formula; space group; method; mean distance from the In site to its 2 nearest neighbours [Å]
FrInCu₂S₂; C2/m; DFT (PBEsol); 2.779